Calculated properties

rhombohedral YOF, Gd incorporated on the Y sublattice; r²SCAN (remark: may be far off, from a poor partition); Bader charge of the Gd atom in charge state 0: 2.25 e; Bader charge of the Gd atom in charge state -1: 2.17 e; Bader charge of the Gd atom in charge state -2: 2.08 e
B-Nb2O5 (C2/c), Gd on Nb's site; r²SCAN; Bader charge of the Gd atom in charge state 0: 2.24 e; Bader charge of the Gd atom in charge state -2: 2.24 e
beta-Si3N4, Gd incorporated on the Si sublattice; r²SCAN; Bader charge of the Gd atom in charge state 0: 2.00 e; Bader charge of the Gd atom in charge state -1: 1.94 e
ZrO2 (Pca21), Gd on Zr's site; r²SCAN; Bader charge of the Gd atom in charge state +1: 2.19 e; Bader charge of the Gd atom in charge state -1: 2.20 e
ferroelectric LiTaO3, Gd incorporated on the Li sublattice; r²SCAN; Bader charge of the Gd atom in charge state +2: 2.18 e
zinc-blende SiC, Gd incorporated on the C sublattice; r²SCAN (remark: this charge state isn't settled); Bader charge of the Gd atom in charge state +1: 1.22 e
WO3 (P21/c), Gd on W's site; r²SCAN (remark: this charge state isn't settled); Bader charge of the Gd atom in charge state -1: 2.29 e; Bader charge of the Gd atom in charge state -3: 2.27 e
bixbyite In2O3 (Ia-3), Gd incorporated on the In sublattice, at the 24d position, 6 × O at ⟨d⟩ = 2.19 Å; r²SCAN; Bader charge of the Gd atom in charge state 0: 2.19 e